Computed values

## clean Cu(111), reaction Ru(chd)(CO)3 → Ru(chd)(CO)2* + CO* (Ru(chd)(CO)3 = tricarbonyl(1,3-cyclohexadiene)ruthenium) at a full inhibitor layer of butanethiol (bound by BuSH → C4H9S* + ½ H2; 6.1 per nm²), less one molecule per cell,, 1.48 nm² supercell
r2SCAN+rVV10 results
q<sub>Bader</sub> of the reacting Cu atom at the transition state: 0.13 e
q<sub>Bader</sub> of the reacting Ru atom at the transition state: 0.66 e
q<sub>Bader</sub> of the reacting C atom at the transition state: 0.67 e